[OFR2] LaIrAl3 in I4mm, Zr substituting for La, 1 in 5: DOS within ~0.4 eV of EF = 0.553 states/eV per atom
[MS0] GeSi₇ in R3̄m, #166: DOS within ~0.4 eV of EF = 0.445 states/eV per atom
[r²SCAN+D4] Cu3AsSe4 in P-43m: DOS within ~0.4 eV of EF = 0.419 states/eV per atom
[r2SCAN meta-GGA] PtPbAsO₆ in P312, #149: DOS within ~0.4 eV of EF = 0.316 states/eV per atom
[r²SCAN+SOC] BaPdP in P2₁3, #198, neutral carbon interstitial (Cᵢ), supercell size: 24 atoms: DOS within ~0.4 eV of EF = 0.422 states/eV per atom
[DFT (PBEsol)] LaNiO₃ in R3̄c, #167, lanthanum-site calcium (Ca(La)), on 1 of 8 sublattice sites: DOS within ~0.4 eV of EF = 0.459 states/eV per atom, total magnetic moment per cell = 0.000 Bohr magnetons, highest spin moment of any atom = 0.000 Bohr magnetons
[r2SCAN meta-GGA] MnPdNiAu in I4̄m2, #119, nickel-site copper (Cu(Ni)), on 1 of 8 sublattice sites (remark: doubtful): DOS within ~0.4 eV of EF = 0.625 states/eV per atom, electron spin polarization in an energy window around EF = -6.78 %, highest spin moment of any atom = 4.185 Bohr magnetons
[vdW-DF-C09] Nb₂SSe₃ in P6̄m2, #187, neutral selenium vacancy defect (Vac(Se)) (site 1 of 3), supercell size: 36 atoms: DOS within ~0.4 eV of EF = 0.734 states/eV per atom
[DFT (PBEsol)] SrCa₃Rh in R3̄m, #166, calcium-site cadmium (Cd(Ca)), on 1 of 21 sublattice sites: DOS within ~0.4 eV of EF = 0.752 states/eV per atom
[DFT (PBEsol)] ScV₂B₆ in P6/mmm, #191, vanadium-site niobium (Nb(V)), on 1 of 12 sublattice sites: DOS within ~0.4 eV of EF = 0.309 states/eV per atom
[DFT (PBEsol)] TiAg3Zn12 in P4/mmm: DOS within ~0.4 eV of EF = 0.328 states/eV per atom
[v2-sregTM] CaNiAsN in P4/nmm, Ti substituting for Ca, 1 in 8: DOS within ~0.4 eV of EF = 0.373 states/eV per atom